crystal & symmetry & case & theory & remark & average DOS within approximately ±0.2 eV of the Fermi level [states/eV per atom] \\
\hline
TaCo & Cmcm & (010) surface, 4.1 Å film & r²SCAN+rVV10 & - & 1.346 \\
Hf$_{3}$Nb$_{2}$C$_{3}$N$_{2}$ & - & slab model of the (110) surface, ~9 Å thick, indexed on the ordered crystal's axes, outermost C replaced by Ge & HSE06 hybrid DFT & - & 0.317 \\
orthorhombic LaCo$_{2}$Ga$_{5}$(100) surface & #71 & 9.9 Å thick layer & r2SCAN meta-GGA & - & 0.610 \\
cubic NbWMo$_{2}$(110) surface & #216 & 4.5 Å thick layer & r2SCAN meta-GGA & - & 0.968 \\
ScAg2Zn & P4mm & (110) surface, 11.7 Å film & HSE06 hybrid DFT & - & 0.432 \\
tetragonal TaPd(110) surface & #123 & 5.9 Å thick layer & AM05 & - & 0.763 \\
CoRh$_{2}$Te$_{4}$ & - & slab model of the (001) surface, ~12 Å thick, indexed on the ordered crystal's axes, outermost Te replaced by S & r2SCAN meta-GGA & - & 0.683 \\
orthorhombic CaMg$_{2}$Rh(010) surface & #62 & 7.8 Å thick layer & optPBE-vdW & - & 0.501 \\
tetragonal Rh$_{8}$Ni(001) surface & #139 & 7.5 Å thick layer & HSE06 hybrid DFT & - & 1.212 \\
monoclinic Ta$_{2}$MoGe$_{2}$Si$_{4}$(001) surface & #5 & 13.2 Å thick layer & r²SCAN+SOC & - & 0.548 \\
BaZn2Bi2 & I4/mmm & (100) surface, 7.5 Å film & HSE06 hybrid DFT & doubtful & 0.279 \\
orthorhombic Mg$_{3}$LaY$_{2}$Ir$_{3}$(010) surface & #38 & 18.8 Å thick layer & mBEEF & - & 0.457 \\